| crystal | space group | case | theory | remark | formation energy E_f [eV] |
|---|---|---|---|---|---|
| InAlSb2 | P-4m2 | neutral In(Al), 32-atom supercell, elemental reference states | MACE-MPA-0 (machine-learned potential) | - | 0.1 |
| Sn3Si2 | Cm | neutral Vac(Sn) (site 1 of 6), 30-atom host supercell, Si-rich regime | PET-OMat-S (machine-learned potential) | - | 2.4 |
| GaIn3Sb4 | Amm2 | neutral Sb vacancy (next to 2 Ga and 2 In), 32-atom cell, from the pure elements | PET-OMAD-S+D3(BJ) (machine-learned potential) | - | 2.5 |
| Ga2Te5 | I4/m | neutral Ga vacancy, 28-atom cell, Te-rich | r²SCAN | - | 2.2 |
| SnSi3Ge4 | P-43m | neutral Vac(Ge), 32-atom supercell, elemental reference states | r²SCAN | - | 2.4 |
| Zn2SSe | P3m1 | neutral S-on-Se antisite (site 2 of 2), 32-atom cell, from the pure elements | r²SCAN+rVV10 | - | -0.4 |
| GeSiO4 | P21/c | neutral Si vacancy, 36-atom cell, from the pure elements | AM05 | doubtful: it includes the strain energy of another functional's geometry | 14.7 |
| Mo2STe3 | P3m1 | neutral Vac(S), 24-atom supercell, elemental reference states | LDA | doubtful: it includes the strain energy of another functional's geometry | 4.1 |
| GeSi5N8 | I-4 | neutral N vacancy (next to 3 Si), 28-atom cell, from the pure elements | revPBE | doubtful: it includes the strain energy of another functional's geometry | 4.9 |
| Al3GaO6 | Cm | neutral Vac(O) (site 5 of 6), 40-atom supercell, elemental reference states | PBE | - | 6.4 |
| O3-NaCoO2 | R-3m | neutral Vac(O), 28-atom supercell, elemental reference states | r²SCAN | - | 4.4 |
| Ge7Si | Pmn2_1 | neutral Si(Ge) (site 5 of 7), 32-atom host supercell, Ge-rich regime | LDA | doubtful: it includes the strain energy of another functional's geometry | -0.2 |
| CaAgAs | P31m | neutral Vac(As) (next to 6 Ag and 3 Ca), 27-atom supercell, elemental reference states | r²SCAN | - | 2.5 |
| ScAlSb2 | R3m | neutral Sc(Al), 28-atom supercell, elemental reference states | PBE | - | -0.6 |
| MgZnF4 | Cmmm | neutral Vac(Mg), -2% biaxial strain in the (001) plane ({001} in the parent tetragonal cell), 24-atom supercell, referenced to the pure elements | PBE | - | 11.7 |
| ZrTi3Mo4Si8 | C2 | neutral Ti-on-Mo antisite (next to 6 Si), 32-atom cell, from the pure elements | PET-MAD-S 1.6 (machine-learned potential) | - | -0.8 |
| GeC3 | P-4m2 | neutral Li(i), 32-atom host supercell, C-rich regime | PET-OMat-S (machine-learned potential) | - | 2.2 |
| GaVTe4 | P2/m | neutral Va(Te) (next to 2 Ga and 1 V), 24-atom supercell, elemental reference states | optB88-vdW | doubtful: it includes the strain energy of another functional's geometry | 0.7 |
| Ti | Fm-3m | neutral H(i), 27-atom supercell, elemental reference states | PBEsol | - | -0.8 |
| Si9Ge3N16 | P1 | neutral Vac(N) (site 6 of 16), 28-atom supercell, elemental reference states | MACE-MPA-0 (machine-learned potential) | - | 3.5 |
| Ga5AlSb6 | P3m1 | neutral Vac(Sb) (site 1 of 6), 36-atom supercell, elemental reference states | MACE-MPA-0 (machine-learned potential) | doubtful | 2.5 |
| zincblende GaP | - | neutral P(Ga), 32-atom host supercell, P-rich regime | PBE | doubtful: the cell isn't fully relaxed | 1.8 |
| zincblende ZnSe | - | neutral Vac(Zn), 32-atom host supercell, Se-rich regime | LDA | doubtful: it includes the strain energy of another functional's geometry | 2.2 |
| TiMoS3Se | P3m1 | neutral Se(S) (site 2 of 3), 24-atom supercell, elemental reference states | LDA | doubtful: it includes the strain energy of another functional's geometry | 0.4 |